DFT results

compound  system  method  remark  result
amorphous phase of In-Ga-Zn-O with 4:1:1 cation stoichiometry  O atom (bonded to 3 In and 1 Ga; 3.37 Å from the defect) at an O vacancy holding two H (charge +2; as one H on metal and a hydroxyl; the missing O was bonded to 4 In; nearest metals In at 2.1 Å, In at 2.3 Å, In at 2.5 Å, In at 2.6 Å and Ga at 3.3 Å)  LAK on r²SCAN geometries  such values missed their lab check; a learned potential made the glass  quadrupole coupling C_Q of ¹⁷O -2.35 MHz
amorphous phase of In-Ga-Zn-O with 1:2:1 cation stoichiometry  O atom (bonded to 1 In and 2 Ga; 3.06 Å from the defect) at interstitial H (charge -1; as a hydroxyl; nearest metals In at 2.6 Å, In at 2.6 Å, Ga at 2.7 Å, Ga at 2.8 Å and Ga at 3.0 Å)  LAK on r²SCAN geometries  such values missed their lab check; a learned potential made the glass; metals trap two of the electrons, and in HSE06 such forms are almost never as stable as charge +1; includes a lasting rearrangement of the glass  quadrupole coupling C_Q of ¹⁷O 3.93 MHz
amorphous Ga-Zn oxide (Ga:Zn = 1:1)  O atom (bonded to 2 Ga and 1 Zn at 1.83 to 2.18 Å), defect-free, quenched sample 4  r²SCAN with semicore states  such values missed their lab check; a learned potential made the glass  quadrupole coupling C_Q of ¹⁷O -5.80 MHz
Ga-Zn-O in the amorphous phase (Ga:Zn at. ratio 2:1)  O atom (bonded to 2 Ga and 1 Zn; 2.37 Å from the defect) at interstitial H (charge -1; as a hydroxyl; nearest metals Ga at 2.4 Å, Ga at 2.5 Å, Ga at 2.6 Å, Ga at 2.8 Å and Zn at 3.0 Å)  LAK on r²SCAN geometries  such values missed their lab check; a learned potential made the glass; metals trap two of the electrons; includes a lasting rearrangement of the glass  quadrupole coupling C_Q of ¹⁷O 5.99 MHz
amorphous phase of In-Ga-Zn-O with 3:1:1 cation stoichiometry  O atom (bonded to 1 In and 2 Ga; 3.88 Å from the defect) at an O vacancy (charge +2; the missing O was bonded to 1 In and 2 Ga; nearest metals Ga at 2.1 Å, Ga at 2.2 Å, In at 2.8 Å, In at 3.4 Å and In at 3.5 Å)  HSE06 on r²SCAN geometries  such values missed their lab check; a learned potential made the glass  quadrupole coupling C_Q of ¹⁷O 4.48 MHz
In-Ga-O in the amorphous phase (In:Ga at. ratio 2:1)  O atom (bonded to 4 In; 3.31 Å from the defect) at an O vacancy (charge +2; the missing O was bonded to 3 In; nearest metals In at 2.2 Å, In at 2.3 Å, In at 2.5 Å, In at 3.4 Å and In at 3.4 Å)  LAK on r²SCAN geometries  such values missed their lab check; a learned potential made the glass; the sign means little, as η is near 1  quadrupole coupling C_Q of ¹⁷O -2.74 MHz
In-Zn-O in the amorphous phase (In:Zn at. ratio 1:2)  O atom (neighbours In at 2.05 Å (which has 5 O), Zn at 2.07 Å (5 O), In at 2.07 Å (6 O), Zn at 2.31 Å (4 O); 2.65 Å from the defect) at interstitial H (charge -1; as H on metal; nearest metals Zn at 1.7 Å, Zn at 1.8 Å, In at 2.9 Å, Zn at 3.0 Å and Zn at 3.2 Å)  r²SCAN  such values missed their lab check; a learned potential made the glass; usually not the lowest form at this charge  quadrupole coupling C_Q of ¹⁷O -2.43 MHz; field-gradient asymmetry η 0.75
In-Ga-O in the amorphous phase (In:Ga at. ratio 1:1)  O atom (bonded to 2 In and 1 Ga; 2.83 Å from the defect) at an O vacancy holding two H (charge 0; as two H on metals; the missing O was bonded to 3 Ga; nearest metals Ga at 1.6 Å, Ga at 2.1 Å, Ga at 2.4 Å, In at 3.3 Å and Ga at 3.4 Å)  HSE06 on r²SCAN geometries  such values missed their lab check; a learned potential made the glass; includes a lasting rearrangement of the glass; the sign means little, as η is near 1  quadrupole coupling C_Q of ¹⁷O 4.51 MHz
amorphous phase of In-Ga-Zn-O with 1:3:6 cation stoichiometry  O atom (bonded to 4 Zn; 3.86 Å from the defect) at an O vacancy holding one H (charge -1; as H on metal; the missing O was bonded to 1 Ga and 3 Zn; nearest metals Zn at 1.5 Å, Ga at 1.7 Å, Zn at 2.0 Å, Zn at 2.3 Å and Ga at 3.4 Å)  r²SCAN  such values missed their lab check; a learned potential made the glass; metals trap two of the electrons, and in HSE06 such forms are almost never as stable as charge +1  quadrupole coupling C_Q of ¹⁷O 4.30 MHz; field-gradient asymmetry η 0.10
In-Ga-O in the amorphous phase (In:Ga at. ratio 1:2)  O atom (bonded to 2 In and 1 Ga; 3.18 Å from the defect) at an O vacancy holding two H (charge +2; as one H on metal and a hydroxyl; the missing O was bonded to 2 Ga; nearest metals Ga at 1.8 Å, Ga at 2.0 Å, Ga at 2.7 Å, In at 3.3 Å and In at 3.5 Å)  LAK on r²SCAN geometries  such values missed their lab check; a learned potential made the glass; the sign means little, as η is near 1  quadrupole coupling C_Q of ¹⁷O -4.31 MHz
amorphous phase of In-Ga-Zn-O with 2:3:1 cation stoichiometry  O atom (bonded to 1 In, 1 Ga and 1 Zn; 3.28 Å from the defect) at an O vacancy holding one H (charge +1; as H on metal; the missing O was bonded to 2 In and 2 Ga; nearest metals Ga at 1.9 Å, In at 2.3 Å, Ga at 2.5 Å, In at 2.8 Å and Ga at 3.6 Å)  r²SCAN  such values missed their lab check; a learned potential made the glass  quadrupole coupling C_Q of ¹⁷O 3.61 MHz; field-gradient asymmetry η 0.60
amorphous phase of In-Ga-Zn-O with 3:2:1 cation stoichiometry  O atom (bonded to 1 In and 2 Ga at 1.85 to 2.32 Å), melt-quench model no. 6, without defects  LAK on r²SCAN geometries  such values missed their lab check; a learned potential made the glass; the sign means little, as η is near 1  quadrupole coupling C_Q of ¹⁷O 4.41 MHz
amorphous phase of In-Ga-Zn-O with 10:1:1 cation stoichiometry  O atom (bonded to 2 In and 1 Ga; 3.45 Å from the defect) at an O vacancy (charge 0; the missing O was bonded to 4 In; nearest metals In at 1.5 Å, In at 1.9 Å, In at 2.4 Å, In at 2.6 Å and In at 3.7 Å)  r²SCAN  such values missed their lab check; a learned potential made the glass; includes a lasting rearrangement of the glass; the sign means little, as η is near 1  quadrupole coupling C_Q of ¹⁷O 3.92 MHz; field-gradient asymmetry η 0.90
amorphous phase of In-Ga-Zn-O with 1:1:4 cation stoichiometry  O atom (bonded to 1 Ga and 2 Zn; to 1 Ga and 3 Zn without the defect; 2.63 Å from the defect) at interstitial H (charge -1; as a hydroxyl; nearest metals Ga at 2.4 Å, Ga at 2.6 Å, Ga at 2.6 Å, Zn at 2.7 Å and Zn at 2.8 Å)  r²SCAN  such values missed their lab check; a learned potential made the glass; it may ionize in a larger cell; metals trap two of the electrons, and in HSE06 such forms are almost never as stable as charge +1; includes a lasting rearrangement of the glass  quadrupole coupling C_Q of ¹⁷O 3.82 MHz; field-gradient asymmetry η 0.33
amorphous phase of In-Ga-Zn-O with 2:1:3 cation stoichiometry  O atom (bonded to 2 In, 1 Ga and 1 Zn; to 2 In, 1 Ga and 2 Zn without the defect; 3.42 Å from the defect) at interstitial H (charge -1; as H on metal; nearest metals Zn at 1.6 Å, In at 1.9 Å, Zn at 2.4 Å, Zn at 2.5 Å and Ga at 2.9 Å)  HSE06 on r²SCAN geometries  such values missed their lab check; a learned potential made the glass; usually not the lowest form at this charge  quadrupole coupling C_Q of ¹⁷O 2.59 MHz
amorphous In-Ga-Zn oxide (In:Ga:Zn = 2:1:2)  O atom (bonded to 2 In and 2 Zn; 3.05 Å from the defect) at an O vacancy with one H 2.2 Å away (charge -1; as H on metal; the missing O was bonded to 3 In and 1 Ga; the metals nearest to the vacant site are Ga at 1.6 Å, In at 2.2 Å, In at 2.5 Å, In at 2.5 Å and Ga at 3.4 Å)  LAK on r²SCAN geometries  such values missed their lab check; a learned potential made the glass; it may ionize in a larger cell; metals trap two of the electrons, and in HSE06 such forms are almost never as stable as charge +1  quadrupole coupling C_Q of ¹⁷O 1.25 MHz
In-Zn-O in the amorphous phase (In:Zn at. ratio 1:3)  O atom (bonded to 4 Zn; 3.08 Å from the defect) at interstitial H (charge -1; as a hydroxyl; nearest metals Zn at 2.3 Å, Zn at 2.5 Å, Zn at 2.7 Å, In at 2.7 Å and In at 2.7 Å)  r²SCAN  such values missed their lab check; a learned potential made the glass; it may ionize in a larger cell; metals trap two of the electrons, and in HSE06 such forms are almost never as stable as charge +1  quadrupole coupling C_Q of ¹⁷O -2.01 MHz; field-gradient asymmetry η 0.68
amorphous phase of In-Ga-Zn-O with 5:1:6 cation stoichiometry  O atom (bonded to 1 In and 3 Zn; 3.39 Å from the defect) at interstitial H (charge +1; as a hydroxyl; nearest metals In at 2.6 Å, In at 2.7 Å, In at 2.7 Å, Zn at 2.9 Å and Ga at 2.9 Å)  LAK on r²SCAN geometries  such values missed their lab check; a learned potential made the glass; includes a lasting rearrangement of the glass; the sign means little, as η is near 1  quadrupole coupling C_Q of ¹⁷O -2.03 MHz
amorphous Ga2O3  O atom (bonded to 3 Ga; 2.71 Å from the defect) (the higher in coupling of 2 such) at interstitial H (charge -1; as H on metal; nearest metals Ga at 1.6 Å, Ga at 2.3 Å, Ga at 3.0 Å, Ga at 3.1 Å and Ga at 3.2 Å)  HSE06 on r²SCAN geometries  such values missed their lab check; a learned potential made the glass; usually not the lowest form at this charge  quadrupole coupling C_Q of ¹⁷O 6.86 MHz
In-Ga-O in the amorphous phase (In:Ga at. ratio 3:1)  O atom (bonded to 2 In and 1 Ga; 3.75 Å from the defect) at interstitial H (charge -1; as a hydroxyl; nearest metals In at 2.5 Å, In at 2.6 Å, In at 2.8 Å, In at 3.0 Å and In at 3.3 Å)  LAK on r²SCAN geometries  such values missed their lab check; a learned potential made the glass; it may ionize in a larger cell; metals trap two of the electrons, and in HSE06 such forms are almost never as stable as charge +1  quadrupole coupling C_Q of ¹⁷O 3.59 MHz
amorphous In-Ga oxide (In:Ga = 1:5)  O atom (bonded to 4 Ga; 3.15 Å from the defect) at an O vacancy (charge +2; the missing O was bonded to 3 Ga; nearest metals Ga at 1.8 Å, Ga at 2.0 Å, Ga at 2.3 Å, Ga at 2.5 Å and Ga at 3.2 Å)  LAK on r²SCAN geometries  such values missed their lab check; a learned potential made the glass; includes a lasting rearrangement of the glass  quadrupole coupling C_Q of ¹⁷O -3.06 MHz
a-InGaZnO4 cooled at a rate of 3 × 10¹² K/s  O atom (bonded to 2 Ga and 2 Zn; 3.17 Å from the defect) at an O vacancy (charge +2; the missing O was bonded to 2 In and 1 Ga; nearest metals Ga at 2.3 Å, In at 2.5 Å, Zn at 2.6 Å, In at 2.9 Å and Zn at 3.2 Å)  HSE06 on r²SCAN geometries  such values missed their lab check; a learned potential made the glass; includes a lasting rearrangement of the glass  quadrupole coupling C_Q of ¹⁷O 3.14 MHz
In-Zn-O in the amorphous phase (In:Zn at. ratio 2:1)  O atom (bonded to 2 In and 1 Zn; to 2 In and 2 Zn without the defect; 3.45 Å from the defect) at interstitial H (charge -1; as a hydroxyl; nearest metals Zn at 2.3 Å, In at 2.5 Å, In at 2.7 Å, In at 2.8 Å and In at 2.9 Å)  r²SCAN  such values missed their lab check; a learned potential made the glass; it may ionize in a larger cell; metals trap two of the electrons, and in HSE06 such forms are almost never as stable as charge +1  quadrupole coupling C_Q of ¹⁷O 5.08 MHz; field-gradient asymmetry η 0.44
amorphous phase of In-Ga-Zn-O with 1:4:1 cation stoichiometry  O atom (bonded to 1 In, 1 Ga and 1 Zn at 1.81 to 2.17 Å), melt-quench model no. 5, without defects  LAK on r²SCAN geometries  such values missed their lab check; a learned potential made the glass  quadrupole coupling C_Q of ¹⁷O -3.50 MHz